First-principles data

Ag$_2$Cu$_7$ (space group Immm, orthorhombic) / EAM (force field) / G$_H$: 33.36 GPa / polycrystalline Young's modulus (Hill): 91.56 GPa / Poisson's ratio (Voigt–Reuss–Hill average): 0.372 / polycrystalline P-wave velocity: 4.248 km/s / polycrystalline shear wave velocity: 1.915 km/s / elastic Debye temperature θ$_D$: 270.7 K